Relaxed structures from a DFT study of Cd on Zn's site at the threading screw (c-type) dislocation in ZnO (P63mc)

They can include metastable forms and reference structures, such as a clean host or a free molecule. Learned potentials proposed many of the starting structures, and made any amorphous part.

The defect in the dipole's cell (CdO336Zn335), relaxed in r2SCAN:
672
Lattice="17.7143 -19.567 2.6031 20.9673 19.567 -2.603 0 0 10.4225" pbc="T T T"
O 27.649 12.12 -1.487
O 18.051 12.105 -1.406
O 16.464 14.875 -1.418
O 21.234 12.128 -1.27
O 24.446 12.129 -1.297
O 19.619 14.963 -1.176
Zn 14.757 10.239 -1.063
O 22.837 14.952 -1.11
Zn 16.397 7.48 -0.851
Zn 27.703 10.238 -0.909
Zn 16.383 12.994 -0.874
O 21.214 17.769 -0.857
Zn 26.096 7.433 -0.768
Zn 18.006 10.239 -0.795
Zn 19.615 7.44 -0.664
Zn 21.23 10.249 -0.677
Zn 24.468 10.246 -0.713
Zn 26.089 13.042 -0.704
Zn 19.606 13.061 -0.658
Zn 17.995 4.653 -0.571
Zn 22.857 7.445 -0.635
Zn 22.845 13.047 -0.6
Zn 17.967 15.863 -0.581
Zn 24.5 4.643 -0.519
Zn 21.24 4.656 -0.467
Zn 21.217 15.844 -0.421
Zn 19.634 1.882 -0.22
Zn 22.885 1.878 -0.202
O 5.12 4.649 -0.112
O 32.226 1.882 -0.03
Zn 1.853 0.903 0.082
Zn 5.101 0.892 0.091
Zn 37.268 0.899 0.109
O 8.299 4.77 0.089
Zn 14.603 -0.886 0.195
Zn 24.45 -0.883 0.159
Zn 8.304 0.847 0.193
Zn 33.906 0.903 0.188
O 9.764 2.122 0.176
O 34.016 4.65 0.215
Zn 27.653 -0.81 0.322
O 29.083 -2.137 0.352
O 9.99 7.454 0.426
Zn 16.348 -3.66 0.529
Zn 6.72 3.663 0.501
O 11.455 -4.642 0.622
Zn 26.059 -3.656 0.587
O 11.645 4.641 0.61
O 11.595 10.255 0.577
O 30.961 -4.65 0.709
O 30.794 4.643 0.702
Zn 30.873 -1.52 0.808
Zn 11.537 1.539 0.758
O 13.213 7.461 0.792
Zn 13.132 -3.586 0.865
Zn 32.468 3.574 0.914
Zn 9.824 3.918 0.929
Zn 8.277 6.574 0.862
O 29.242 7.445 0.923
O 14.811 10.266 0.918
Zn 27.604 -6.583 0.968
O 8.278 -4.615 1.092
Zn 29.154 -3.935 1.085
O 32.772 -1.968 1.089
O 13.445 1.991 1.089
O 14.835 4.693 1.145
O 16.428 7.465 1.128
O 27.632 10.243 1.069
O 16.409 13.089 1.103
Zn 11.565 -6.497 1.247
O 9.953 -1.714 1.202
O 27.632 4.608 1.185
Zn 11.537 6.52 1.224
O 26.034 7.435 1.209
O 18.024 10.273 1.183
Zn 30.87 -6.529 1.332
O 29.32 1.689 1.316
O 19.617 7.435 1.315
O 22.829 7.443 1.345
O 21.223 10.27 1.302
O 24.431 10.27 1.265
O 19.617 13.105 1.322
O 26.038 13.09 1.277
Zn 9.951 -9.325 1.385
O 5.096 -4.616 1.402
O 17.997 4.608 1.409
Zn 30.918 6.484 1.353
Zn 13.139 9.333 1.391
O 22.826 13.088 1.378
O 18.002 15.933 1.401
Zn 9.97 -3.692 1.511
O 21.22 4.616 1.514
O 24.445 4.616 1.464
Zn 29.304 9.309 1.542
Zn 14.744 12.131 1.546
Zn 8.348 -6.513 1.617
O 6.705 -1.811 1.579
Zn 29.325 3.671 1.59
O 21.216 15.898 1.558
Zn 32.501 -3.801 1.676
O 3.487 -1.808 1.732
O 35.695 -1.759 1.663
O 16.357 1.769 1.674
O 26.062 1.81 1.661
Zn 13.147 3.824 1.662
Zn 27.7 6.503 1.718
Zn 14.755 6.584 1.661
Zn 16.37 9.345 1.706
O 19.598 1.806 1.762
O 22.841 1.809 1.78
Zn 26.065 9.307 1.808
Zn 17.981 12.135 1.827
Zn 27.664 12.08 1.752
Zn 16.346 14.94 1.784
Zn 17.976 6.518 1.909
Zn 19.6 9.32 1.892
Zn 22.835 9.325 1.931
Zn 24.45 12.122 1.934
Zn 6.754 -3.743 2.004
Zn 16.338 3.722 2.003
Zn 21.219 6.524 2.017
Zn 24.459 6.523 1.964
Zn 21.207 12.128 1.96
O 17.931 -0.992 2.097
O 21.207 -0.978 2.096
O 24.472 -0.981 2.147
O 1.858 0.985 2.065
O 5.125 0.984 2.079
O 37.263 1.004 2.093
Zn 26.099 3.745 2.08
Zn 19.571 14.937 2.057
Zn 22.824 14.914 2.12
Zn 3.5 -3.733 2.165
O 14.568 -1.048 2.229
O 8.35 1.011 2.194
O 33.891 1.085 2.227
Zn 19.589 3.734 2.19
Zn 22.842 3.736 2.21
O 27.71 -1.001 2.332
Zn 8.256 -0.927 2.277
Zn 33.995 -0.919 2.266
Zn 11.059 -0.646 2.263
Zn 14.635 0.959 2.295
O 19.577 -14.916 2.429
O 19.579 -3.75 2.379
O 22.833 -3.748 2.41
Zn 5.113 -0.957 2.436
Zn 30.424 0.621 2.377
Zn 27.619 0.945 2.375
Zn 21.19 17.698 2.371
O 16.307 -14.917 2.514
O 16.325 -3.753 2.507
Zn 1.87 -0.946 2.475
Zn 37.302 -0.937 2.46
Zn 17.966 0.948 2.466
Zn 21.216 0.953 2.506
Zn 24.463 0.963 2.503
O 6.747 3.754 2.492
O 17.957 -12.133 2.625
O 21.205 -12.121 2.6
O 19.585 -9.326 2.641
O 17.966 -6.528 2.616
O 21.205 -6.526 2.567
O 26.083 -3.749 2.577
O 24.422 -12.083 2.726
O 22.818 -9.308 2.68
O 24.454 -6.531 2.675
O 11.541 1.117 2.7
O 14.712 -12.117 2.812
O 16.349 -9.339 2.755
O 14.725 -6.572 2.819
Zn 19.571 -1.827 2.813
Zn 22.827 -1.824 2.843
O 30.92 -1.147 2.805
Zn 3.487 1.826 2.796
O 8.346 6.564 2.838
O 26.07 -9.336 2.874
O 27.678 -6.556 2.945
O 13.08 -3.797 2.853
Zn 16.297 -1.806 2.861
Zn 6.71 1.823 2.912
Zn 35.634 1.817 2.869
O 9.948 3.847 2.882
O 32.421 3.808 2.902
Zn 17.957 -15.884 2.996
Zn 21.196 -15.89 2.986
O 13.099 -9.32 3.018
O 29.28 -3.817 3.043
Zn 26.052 -1.818 2.989
O 9.986 9.314 3.028
O 11.463 -12.117 3.124
Zn 17.975 -4.622 3.129
Zn 21.198 -4.623 3.078
Zn 5.093 4.628 3.109
Zn 14.722 -15.904 3.16
Zn 19.588 -13.088 3.177
Zn 22.804 -13.088 3.231
Zn 19.594 -7.445 3.234
O 11.49 -6.507 3.227
Zn 24.423 -4.625 3.174
Zn 9.815 1.916 3.22
O 11.599 6.492 3.207
Zn 16.36 -13.092 3.278
Zn 17.989 -10.279 3.3
Zn 21.199 -10.265 3.268
Zn 22.805 -7.43 3.27
O 30.926 -6.503 3.314
Zn 14.776 -4.674 3.323
O 30.845 6.506 3.336
Zn 24.396 -10.237 3.394
O 9.882 -9.312 3.363
Zn 16.392 -7.462 3.353
Zn 13.196 -1.935 3.416
Zn 29.197 -1.887 3.362
Zn 8.25 4.677 3.395
Zn 34.123 4.673 3.375
O 13.204 9.289 3.371
Zn 13.139 -13.081 3.525
Zn 14.766 -10.263 3.484
Zn 26.007 -7.461 3.461
Zn 27.571 -4.673 3.495
O 9.766 -3.837 3.481
Zn 32.541 1.947 3.461
O 29.245 9.314 3.523
O 14.815 12.106 3.524
Zn 13.165 -7.453 3.648
O 8.249 -6.548 3.597
O 13.142 3.583 3.631
O 29.12 3.825 3.565
O 14.789 6.457 3.635
Zn 9.923 7.442 3.644
Zn 27.64 -10.245 3.653
O 32.51 -3.628 3.652
O 27.608 6.548 3.699
O 16.411 9.284 3.683
O 27.629 12.109 3.731
Zn 11.551 -10.27 3.795
Zn 29.248 -7.436 3.768
Zn 11.545 -4.622 3.82
O 26.022 9.324 3.786
Zn 11.538 10.253 3.81
O 18.03 12.107 3.803
O 16.451 14.919 3.757
Zn 30.838 -4.643 3.944
Zn 11.474 4.636 3.863
Zn 30.896 4.615 3.905
O 18.004 6.464 3.888
O 24.424 6.483 3.945
O 19.624 9.289 3.87
O 22.828 9.307 3.911
O 21.226 12.129 3.94
O 24.437 12.145 3.913
Zn 9.95 -7.457 4.013
O 6.677 -3.649 3.993
O 11.347 -1.38 3.974
O 16.375 3.646 3.981
O 21.219 6.482 3.995
Zn 13.122 7.437 4.04
O 19.614 14.954 4.039
O 3.463 -3.673 4.145
O 30.707 1.363 4.089
O 26.026 3.655 4.07
Zn 29.307 7.446 4.137
Zn 14.75 10.241 4.149
O 22.836 14.959 4.101
O 19.596 3.677 4.168
O 22.814 3.677 4.189
Zn 32.291 -1.766 4.335
O 8.178 -0.795 4.258
O 34.032 -0.786 4.274
O 14.616 0.841 4.294
Zn 12.774 1.724 4.349
Zn 14.689 4.608 4.337
Zn 27.687 10.23 4.311
Zn 16.369 13.038 4.317
Zn 8.271 -4.764 4.373
Zn 9.556 -2.144 4.353
O 5.057 -0.878 4.415
O 37.296 -0.875 4.438
O 27.508 0.798 4.358
O 17.941 0.892 4.443
Zn 28.91 2.129 4.438
Zn 16.351 7.431 4.356
Zn 26.048 7.478 4.449
Zn 17.982 10.236 4.409
O 21.208 17.766 4.354
O 1.849 -0.888 4.454
O 21.191 0.896 4.485
O 24.403 0.882 4.483
Zn 27.629 4.755 4.46
Zn 19.587 7.439 4.544
Zn 21.212 10.25 4.534
Zn 24.446 10.266 4.499
Zn 26.08 13.056 4.508
Zn 5.098 -4.654 4.628
Zn 17.941 4.64 4.642
Zn 22.829 7.454 4.578
Zn 19.594 13.051 4.552
Zn 22.833 13.054 4.612
Zn 17.961 15.844 4.644
Zn 21.201 4.659 4.744
Zn 24.442 4.66 4.691
O 16.354 -1.872 4.85
O 19.6 -1.871 4.795
O 22.858 -1.875 4.825
Zn 35.614 -1.841 4.832
O 3.524 1.875 4.777
Zn 16.245 1.856 4.803
Zn 21.212 15.842 4.789
Zn 6.672 -1.872 4.9
O 6.819 1.861 4.897
O 35.715 1.903 4.855
O 17.954 -15.805 4.976
O 21.209 -15.816 4.967
Zn 3.463 -1.879 4.97
O 26.134 -1.877 4.979
Zn 19.556 1.879 4.982
Zn 22.802 1.885 5.016
Zn 26.008 1.89 4.987
O 14.7 -15.799 5.138
O 17.969 -4.645 5.109
O 21.222 -4.647 5.058
O 5.154 4.642 5.092
O 19.595 -13.035 5.156
O 22.832 -13.032 5.212
O 21.217 -10.237 5.247
O 19.598 -7.441 5.213
O 22.842 -7.433 5.249
O 24.483 -4.651 5.159
O 10.147 1.881 5.151
O 16.345 -13.031 5.257
O 17.986 -10.254 5.277
O 16.383 -7.48 5.33
O 14.791 -4.767 5.303
Zn 17.982 -0.886 5.319
Zn 21.222 -0.894 5.324
Zn 1.89 0.903 5.294
Zn 5.149 0.892 5.308
Zn 37.336 0.901 5.317
Zn 17.944 -17.731 5.402
O 24.448 -10.228 5.371
O 26.081 -7.457 5.438
O 13.325 -2.12 5.391
O 29.454 -1.846 5.361
Zn 24.468 -0.885 5.376
Zn 14.782 -0.842 5.41
Zn 8.493 0.885 5.397
Zn 34.148 0.881 5.432
O 32.716 2.195 5.416
O 8.409 4.648 5.364
O 34.156 4.809 5.354
O 13.108 -12.989 5.5
O 14.732 -10.225 5.462
O 27.716 -4.665 5.467
Zn 27.741 -0.86 5.504
O 13.1 -7.451 5.632
Zn 19.601 -3.673 5.612
Zn 22.833 -3.68 5.638
O 10.004 7.442 5.624
Zn 19.586 -14.941 5.66
O 29.33 -7.46 5.749
Zn 16.367 -3.66 5.719
Zn 6.743 3.659 5.732
Zn 16.357 -14.942 5.753
Zn 21.201 -12.12 5.832
O 11.493 -10.252 5.777
Zn 17.996 -6.478 5.841
Zn 21.209 -6.478 5.801
O 11.445 -4.638 5.818
Zn 26.051 -3.668 5.829
O 11.636 4.64 5.836
O 11.597 10.243 5.789
Zn 17.99 -12.137 5.859
Zn 19.6 -9.3 5.874
Zn 22.807 -9.288 5.918
Zn 24.434 -6.48 5.911
O 30.954 -4.654 5.919
O 30.796 4.64 5.907
Zn 14.78 -12.111 6.03
Zn 24.394 -12.102 5.973
Zn 16.402 -9.331 5.989
O 9.877 -7.456 5.997
Zn 11.552 -1.54 5.97
O 13.202 7.439 6.017
Zn 26.033 -9.314 6.105
Zn 14.812 -6.574 6.07
Zn 13.265 -3.917 6.142
Zn 30.946 1.708 6.069
Zn 9.959 3.583 6.074
Zn 8.332 6.489 6.057
O 29.233 7.476 6.121
O 14.809 10.249 6.127
Zn 13.164 -9.324 6.247
Zn 27.652 -6.512 6.165
Zn 29.261 -3.654 6.178
Zn 32.649 3.97 6.223
O 8.255 -4.689 6.349
O 9.645 -1.989 6.297
O 14.812 4.61 6.31
O 16.411 7.436 6.332
O 27.646 10.288 6.29
O 16.444 13.027 6.296
Zn 11.558 -12.131 6.366
Zn 11.553 -6.519 6.429
O 32.542 -1.798 6.369
O 13.135 1.713 6.421
O 28.973 2.02 6.372
O 27.599 4.711 6.436
O 26.017 7.48 6.427
O 18.029 10.24 6.387
Zn 11.524 6.492 6.462
Zn 30.905 6.52 6.539
O 19.62 7.428 6.523
O 21.228 10.267 6.514
O 24.431 10.288 6.478
O 19.63 13.092 6.533
O 26.054 13.108 6.488
Zn 9.953 -9.329 6.592
Zn 30.856 -6.506 6.57
O 5.092 -4.603 6.608
O 17.996 4.613 6.626
O 22.83 7.444 6.558
Zn 13.141 9.314 6.6
O 22.837 13.094 6.59
O 18.027 15.924 6.632
Zn 13.119 3.689 6.728
O 21.225 4.615 6.725
O 24.443 4.616 6.67
Zn 14.755 12.117 6.74
Zn 32.478 -3.726 6.779
O 35.69 -1.795 6.824
O 16.384 1.812 6.801
Zn 14.743 6.508 6.833
Zn 29.311 9.337 6.756
O 21.24 15.899 6.768
Zn 8.336 -6.581 6.865
Zn 9.941 -3.823 6.869
O 6.731 -1.765 6.873
Zn 16.367 9.318 6.906
O 3.489 -1.8 6.952
Cd 30.7 -0.845 7.019
O 19.603 1.811 6.965
O 22.844 1.807 6.998
O 26.079 1.778 6.959
Zn 29.277 3.843 6.973
Zn 27.685 6.595 6.97
Zn 26.072 9.353 7.028
Zn 18.009 12.093 7.038
Zn 16.422 14.841 7.027
Zn 17.974 6.523 7.118
Zn 19.611 9.31 7.104
Zn 22.843 9.327 7.143
Zn 24.467 12.141 7.146
Zn 6.751 -3.718 7.205
Zn 16.337 3.743 7.225
Zn 21.223 6.522 7.229
Zn 24.461 6.525 7.178
Zn 21.225 12.125 7.173
O 17.964 -0.98 7.307
O 21.23 -0.976 7.308
O 1.885 0.985 7.277
O 5.16 0.997 7.292
O 37.307 0.993 7.303
Zn 26.098 3.735 7.286
Zn 19.605 14.924 7.266
Zn 22.851 14.921 7.331
O 17.982 -17.68 7.383
Zn 3.498 -3.727 7.383
O 14.737 -1.01 7.412
O 24.501 -0.988 7.36
O 34.093 1.01 7.415
O 8.525 1.052 7.432
Zn 19.593 3.738 7.396
Zn 22.846 3.736 7.428
Zn 8.45 -0.955 7.498
O 27.858 -1.024 7.539
Zn 34.047 -0.939 7.461
Zn 12.032 0.641 7.479
Zn 14.832 0.927 7.496
O 19.606 -14.914 7.64
O 22.848 -3.751 7.618
O 19.598 -3.745 7.593
Zn 27.805 1.002 7.616
Zn 21.233 17.7 7.582
O 16.352 -14.901 7.733
O 16.343 -3.75 7.71
Zn 1.864 -0.946 7.687
Zn 5.119 -0.944 7.662
Zn 37.283 -0.949 7.659
Zn 17.974 0.961 7.664
Zn 21.217 0.955 7.719
Zn 24.466 0.955 7.731
O 6.764 3.754 7.711
O 17.982 -12.124 7.837
O 21.227 -12.126 7.812
O 17.98 -6.526 7.823
O 21.217 -6.53 7.779
O 26.096 -3.743 7.807
O 24.464 -12.129 7.948
O 19.6 -9.326 7.853
O 22.837 -9.322 7.896
O 24.461 -6.529 7.89
O 11.545 -1.12 7.916
O 30.876 1.146 7.944
O 14.764 -12.057 8.009
O 16.373 -9.318 7.966
O 14.746 -6.559 8.047
Zn 19.599 -1.821 8.029
Zn 3.515 1.831 8.003
O 8.36 6.568 8.032
O 26.076 -9.349 8.082
O 27.687 -6.582 8.139
O 13.141 -3.845 8.094
Zn 16.376 -1.82 8.134
Zn 22.85 -1.827 8.052
Zn 6.792 1.806 8.062
Zn 35.716 1.818 8.144
O 10.01 3.795 8.063
Zn 17.987 -15.883 8.211
Zn 21.223 -15.889 8.196
O 13.106 -9.305 8.228
O 29.313 -3.817 8.167
Zn 26.12 -1.794 8.158
O 32.5 3.821 8.162
O 9.981 9.31 8.24
Zn 17.995 -4.623 8.33
Zn 21.215 -4.626 8.29
Zn 5.111 4.619 8.331
Zn 14.756 -15.89 8.352
Zn 19.606 -13.087 8.39
Zn 22.822 -13.098 8.447
O 11.48 -12.098 8.351
Zn 19.605 -7.446 8.445
O 11.49 -6.488 8.413
Zn 24.436 -4.622 8.4
Zn 13.273 -1.916 8.439
Zn 32.607 1.848 8.447
O 11.598 6.503 8.443
Zn 16.381 -13.077 8.484
Zn 18.003 -10.274 8.515
Zn 21.211 -10.27 8.48
Zn 22.817 -7.441 8.481
O 30.921 -6.512 8.55
Zn 8.312 4.668 8.532
O 30.848 6.484 8.52
Zn 24.416 -10.271 8.6
O 9.885 -9.282 8.574
Zn 16.415 -7.453 8.58
Zn 14.839 -4.675 8.609
Zn 27.616 -4.693 8.646
Zn 9.894 1.932 8.624
O 13.207 9.303 8.581
Zn 14.787 -10.219 8.702
Zn 26.014 -7.471 8.662
O 13.326 3.836 8.698
Zn 34.191 4.663 8.668
O 29.253 9.293 8.735
O 14.829 12.099 8.723
Zn 13.206 -12.97 8.762
Zn 13.166 -7.437 8.849
O 8.301 -6.453 8.84
O 32.625 -3.815 8.759
O 9.946 -3.582 8.838
Zn 29.146 -2.002 8.829
O 14.842 6.544 8.814
Zn 27.642 -10.264 8.861
O 29.3 3.58 8.932
O 27.661 6.46 8.943
Zn 9.92 7.44 8.865
O 16.432 9.316 8.886
Zn 11.553 -10.24 9.01
Zn 29.247 -7.449 8.987
Zn 11.545 4.616 9.034
O 26.046 9.294 9.004
Zn 11.534 10.242 9.019
Zn 11.614 -4.635 9.072
Zn 30.87 -4.624 9.131
Zn 30.979 4.615 9.149
O 18.026 6.475 9.1
O 19.64 9.288 9.083
O 22.841 9.3 9.122
Zn 9.968 -7.432 9.247
O 6.714 -3.641 9.183
O 30.976 -1.312 9.204
O 11.745 1.38 9.188
O 16.417 3.649 9.215
O 21.241 6.478 9.207
O 24.449 6.469 9.156
Zn 13.14 7.447 9.232
O 26.073 3.649 9.262
O 3.494 -3.671 9.361
O 19.634 3.675 9.375
O 22.855 3.675 9.405
Zn 29.331 7.427 9.369
Zn 8.397 -4.606 9.542
Zn 32.751 -2.036 9.516
O 8.468 -0.836 9.498
O 34.209 -0.774 9.465
O 14.918 0.794 9.477
Zn 6.739 -7.425 9.562
Zn 10.304 -1.724 9.555
O 5.145 -0.886 9.639
O 37.35 -0.87 9.64
O 18.041 0.881 9.644
O 27.852 0.852 9.607
Zn 29.762 1.694 9.619
Zn 13.536 2.141 9.569
Zn 27.762 4.605 9.635
Zn 14.82 4.76 9.593
O 1.892 -0.889 9.666
O 21.258 0.896 9.698
O 24.513 0.893 9.707
Zn 5.146 -4.633 9.841
Zn 6.838 -1.851 10.004
O 19.577 -1.869 10.011
O 22.844 -1.872 10.034
O 3.485 1.876 9.985
O 16.279 -1.86 10.118
O 26.101 -1.861 10.148
Zn 35.71 -1.849 10.102
O 6.734 1.877 10.051
Zn 16.421 1.873 10.123
Zn 26.208 1.86 10.085
O 35.593 1.87 10.132
O 17.972 -15.809 10.192
O 21.222 -15.811 10.176
Zn 3.523 -1.87 10.171
O 14.723 -15.81 10.342
O 17.941 -4.639 10.314
O 21.208 -4.644 10.27
O 19.593 -13.029 10.369
O 22.83 -13.041 10.425
O 19.581 -7.435 10.425
O 24.468 -4.646 10.379
O 12.953 -1.881 10.369
O 16.347 -13.024 10.466
O 17.969 -10.237 10.493
O 21.208 -10.236 10.459
O 22.829 -7.433 10.459
Zn 17.946 -0.889 10.535
Zn 21.207 -0.896 10.535
Zn 17.975 -17.736 10.62
O 24.434 -10.243 10.576
O 26.044 -7.495 10.64
O 16.341 -7.437 10.556
O 27.64 -4.774 10.626
O 14.684 -4.649 10.578
O 13.127 -13.007 10.736
O 14.727 -10.22 10.68
O 13.084 -7.445 10.829
Zn 19.584 -3.675 10.822
Zn 19.6 -14.936 10.872
Zn 22.821 -3.675 10.852
Zn 16.375 -14.936 10.953
Zn 21.204 -12.12 11.044
O 11.492 -10.253 10.987
O 29.318 -7.465 10.971
Zn 21.199 -6.476 11.011
Zn 17.99 -12.123 11.069
Zn 19.594 -9.296 11.085
Zn 22.803 -9.29 11.124
Zn 17.981 -6.47 11.061
Zn 24.424 -6.48 11.116
Zn 24.402 -12.119 11.171
Zn 16.387 -9.298 11.203
O 9.887 -7.448 11.223
Zn 14.793 -12.1 11.259
Zn 26.015 -9.343 11.317
Zn 14.756 -6.493 11.267
Zn 13.158 -9.309 11.461
Zn 11.556 -12.134 11.567
O 17.932 -17.688 12.603
